Within one-shot HSE06 on r2SCAN+rVV10 orbitals and geometries, a 6-cation-layer (01-11) free-standing slab of La2O3 in the hexagonal P-3m1 phase (Miller indices referred to a 3.9 × 3.9 × 6.1 Å cell, under +2% biaxial strain, clean surfaces) (remark: this method missed its lab check; the k-mesh can miss a band edge) is found to have an ionisation energy I from bulk Ev (mean of top and bottom faces) of 5.79 eV.

An Al_Zr-Y_Zr pair in monoclinic zirconium(IV) oxide (charge state -2) was studied in DFT (r2SCAN), where its Bader atomic charge at a single O site (distance to defect centre: 0.8 Å) equals -1.45 e, its Bader atomic charge at a single O site (distance to defect centre: 2.2 Å) equals -1.38 e, its Bader atomic charge at a single O site (distance to defect centre: 2.4 Å) equals -1.40 e, its Bader atomic charge at a single O site (distance to defect centre: 2.5 Å) equals -1.37 e, its Bader atomic charge at a single Zr site (distance to defect centre: 2.9 Å) equals 2.64 e and its Bader atomic charge at a single Zr site (distance to defect centre: 3.0 Å) equals 2.65 e.

Within r2SCAN molecular dynamics, the recoil ejection of Si from the surface of α-cristobalite SiO2(101) surface with 4.9 Cl atoms per nm² (kick along the outward normal to the Si atom, which has 4 Si-O bonds to the surface and lies 3.37 Å below the highest atom, 1.63 nm² cell at 0 K, one trajectory after a recoil of 28.59 eV, the departing fragment being the kicked atoms with any ligands that hung on them, less any that have broken away) is found to have a height gained by the departing fragment at t = 40.45 fs of 3.57 Å, a height gained by the departing fragment at t = 49.3 fs of 4.01 Å, a height gained by the departing fragment at t = 61.23 fs of 4.54 Å, a height gained by the departing fragment at t = 76.14 fs of 5.05 Å, a height gained by the departing fragment at t = 101 fs of 5.52 Å and a height gained by the departing fragment at t = 132.15 fs of 6.01 Å.

A C atom (bonded to H and 2 C, and to Si of the surface) of intact adsorbed HfCp(NMe2)3 on bare (0001)-oriented β-Si3N4 surface (surface concentration Γ = 0.67 nm⁻²) was studied in r2SCAN ΔSCF on r2SCAN+rVV10 geometries (remark: not checked against measurements; the surface is metastable, as it has a lower form; partly dissociated, with a bond stretched by over 18%; at best metastable, as a reacted form is lower), where its C 1s core-level shift with respect to C bound to H, 2 C and Hf in gas-phase CpHf(NMe2)3 equals 0.01 eV, its initial-state part of the C 1s shift (relative to C bonded to H, 2 C and Hf in gaseous HfCp(NMe2)3) equals 0.97 eV and its ΔEFS, final-state contribution to the C 1s BE shift relative to C bonded to H, 2 C and Hf in gaseous CpHf(NMe2)3 equals -0.96 eV.

Randomly distributed Pd_Al substitutional defects in aluminium in Fm-3m (concentration of 12.0 per 100 host sites) was studied in DFT (PBEsol), where its shortest Pd–Pd distance equals 2.86 Å, its minimum Pd–Al nearest-neighbor distance equals 2.58 Å and its shortest Al–Al distance equals 2.67 Å.

A B_C-Ge_Si pair in 4H-carborundum in P6_3mc (4H polytype, charge 0, spin 1/2, on the hexagonal site of Si and the quasi-cubic site of C, about C1 symmetry, nucleus: Si with 4 C at 1.88 to 1.89 Å, 4.81 Å from the atom with the most spin) was studied in hybrid DFT (HSE06) (remark: rough, as it's sensitive to the k-mesh; the isotropic part lacks core polarization), where its weakest principal silicon-29 hyperfine coupling equals 5.32 MHz, its median-magnitude eigenvalue of A(²⁹Si) equals 13.5 MHz and its largest-magnitude principal value of the ²⁹Si hyperfine tensor equals 14.0 MHz.

Within TASK on r2SCAN geometries, Zn2SnO4 (P4122):Cl_O 6.25%, 3.1×10²¹ cm⁻³ (periodic array of neutral dopants, site beside 3 Zn and 1 Sn, at the undoped r2SCAN lattice, no spin-orbit coupling) (remark: not checked against measurements) is found to have an electron Fermi energy (EF − Ec) from the unperturbed host band structure at the same carrier concentration of 1.801 eV and a N(EF) of the undoped host with rigid bands filled to the same electron concentration of 3.8e+21 per eV per cm³.

Within r2SCAN on r2SCAN+rVV10 geometries, a Cl atom (bonded to Si, and to Ti of the surface) of intact adsorbed SiMe3Cl on clean (101)-oriented anatase-type TiO2 surface (surface concentration Γ = 0.86 nm⁻²) (remark: at best metastable, as a reacted form is lower) is found to have a ground-state Bader charge of Cl of -0.76 e, a Bader charge of Cl with the core hole (hole charge included) of -0.01 e and an adsorbate Bader electron gain in the core-hole state (overstates charge transfer) of 0.10.

beta-Ga2O3 (C2/m) containing 3.2×10²¹ manganese atoms per cubic centimeter in place of 8.33% of its gallium atoms (uncharged dopants in a regular array, each next to 6 oxygen atoms, r2SCAN lattice as before doping, mirror-only site symmetry, SOC ignored) was studied in TASK on r2SCAN geometries (remark: not checked against measurements; another form is close in energy, and other methods may prefer it; one dopant per cell can't show mixed charge states), where its number of free carriers per dopant atom in the host bands equals 0.00.

the first transition state in the aqueous cleavage of the Zn-O bond of Zn(OH)(H2O)2-OZn(OH)(H2O)2 (a cluster model of an oxide of In, Ga, Zn or Sn, such as IGZO or ITO) by HO2⁻ (keeping its O-O bond) (3 further explicit waters, etchant at 1 mol/L, a path on which the metal first binds the new group; at this point: Zn-O forms and H transfer) was studied in B3LYP-D4/C-PCM, where its angle between the forming bond and the leaving-group bond equals 91 °.

Within r2SCAN+rVV10//rev-vdW-DF2, the reaction Si3H8* → SiH3SiHSiH3* + H* on Co/Si-terminated CoSi(100) precovered with 4.3 PF3 per nm² (1.17 nm² cell) (remark: the same calculation in rev-vdW-DF2 missed its lab check on clean surfaces' barriers; the slab's lower magnetic state isn't used; the clean surface's value is doubtful; further bonds break past the saddle) is found to have an ETS(covered) − ETS(clean), both relative to the gas phase of 3.55 eV.

Within PBEsol with a finer k-mesh on r2SCAN+rVV10 geometries, a shorted capacitor of wurtzite AlN (0001) between Ti-ended TiN(111) electrodes (8 cation planes thick, rock-salt TiN strained to fit the film, abrupt single-domain model, with 2/3 N added for each outermost cation at its top interface, polarized away from the top interface) (remark: the same calculation in HSE06 missed its lab check; an electrode reconstructed) is found to have a φBn at the interface where P points from the electrode into the film of 2.68 eV, an electron injection barrier at the electrode to which the polarization points of 2.12 eV, a p-type SBH (polarization away from the interface) of 1.52 eV and a p-type SBH (polarization into the interface) of 2.08 eV.

F at the coincidence-site interface joining Cu(001) to TiN(001) (areal solute density 1/0.83 nm⁻², commensurate 13:9 surface cells, θ = 33.7°, ε(TiN) = 1.5%, 1.5%) was studied in RPBE (remark: the same calculation in r2SCAN missed its lab check; an idealized interface, with no sites tried inside the TiN), where its effect of solute on work of separation, per solute atom, Rice-Wang (positive = cohesion-enhancing, negative = embrittling), Cu-side fracture surface carrying the solute equals -0.91 eV.

the gas-phase oxidative addition RhH(CO)3 + HF → RhH2F(CO)3 was studied in r2SCAN-D4//ωB97X-D3(BJ) (remark: the same calculation in ωB97M-V missed its lab check on activation energies), where its ΔH‡ (298 K, singlet path, vs. separated reactants) equals 109.7 kJ mol⁻¹.

interfacial Nb in the Rh(111)/Al2O3(0001) coincidence interface (alpha polymorph of Al2O3, Al-terminated) (areal solute density 1/0.75 nm⁻², commensurate 3:1 surface cells, θ = 30°, ε(Al2O3) = -2.2%, -2.2%) was studied in DFT (PBEsol) (remark: not checked against measurements; an idealized interface, with no sites tried inside the Al2O3; the cell's two interfaces act on each other across the thin layer; a lower structure may exist), where its minimum segregation energy over all sites, relative to a substitutional site in bulk Rh (negative if bound) equals -0.33 eV.

Within DD-PBE0 on HSE06 geometries, La on Zr's site next to interstitial H in ZrSiO4 in I41/amd (charge +2, spin 1, about C1 symmetry, nucleus: O with 1 Si at 1.64 Å and 1 Zr at 2.09 Å, 6.8 Å from the atom with the most spin) (remark: the defect's images may have set the spin's place) is found to have a ¹⁷O A_iso of -33.0 MHz, an anisotropic ¹⁷O hyperfine coupling constant b (A∥ = a + 2b) of -42.7 MHz, a ¹⁷O nuclear quadrupole coupling e²Qq/h of -8.45 MHz and a local spin population from Voronoi analysis of 0.520 electrons.